We ran DFT (r2SCAN) on the (001) surface of Ba3SiO (Pnma) (14.8 Å film) and found that its valence band maximum below the vacuum level is 1.71 eV.

We ran DFT (LDA) on a neutral S interstitial in BaSi2 (P6/mmm) (36-atom cell, Ba-rich) (remark: doubtful: it includes the strain energy of another functional's geometry) and found that its formation energy E_f is -0.08 eV.

We ran DFT (r2SCAN) on orthorhombic In2TeMoO8 (Cmmm) and found that its average volume per atom is 12.3 Å3/atom.

When the (001) surface plane of tetragonal Ti4TaC5 (I4/m) (6.5 Å thick film) is calculated with DFT (r2SCAN), the calculated bandgap energy is 0.00 eV.

When the (010) surface of MgCd2Se3 (Imm2) (12.8 Å film) is calculated with HSEsol, the calculated bandgap energy is 2.43 eV.

We ran HSE06@PBE on the (010) surface plane of orthorhombic SiGeO4 (Cmmm) (6.1 Å thick film) and found that its CBM depth below vacuum is 4.96 eV.

We ran hybrid DFT (HSE06) on the (11-20) surface plane of trigonal BiCoTlCl6 (P312) (10.0 Å thick film) and found that its valence band maximum below the vacuum level is 7.45 eV.

We ran DFT-PBEsol on hexagonal TaLiO2 (P6_3/mmc) (remark: doubtful) and found that its CBM effective mass is 1.41 m₀.

When a neutral Nb vacancy defect (VNb) (site 3 of 3) in rhombohedral Mo4Nb3 (R3m) (Mo-rich case, periodic cell with 28 atoms) is calculated with DFT-PBEsol, the formation energy E_f is 3.85 eV.

We ran r²SCAN+D3(BJ) on an Al-on-Sn substitution (AlSn) in rhombohedral SnCd2SiO6 (R3) (1/4 substitution) and found that its net μ_spin per cell is 1 Bohr magnetons and its maximum local spin moment is 0.092 Bohr magnetons.

When Cs2NbCl4Br2 (I4/mmm) is calculated with PBEsol+DMFT, the largest lasting magnetic moment of any d shell in the paramagnetic regime is 0.924 Bohr magnetons and the largest instantaneous d-shell magnetic moment is 1.610 Bohr magnetons.

We ran vdW-DF3-opt1 on orthorhombic ZnSr2LaBa (Cmcm) and found that its mean density of states in a window of roughly ±0.4 eV centred on EF is 1.304 states/eV per atom.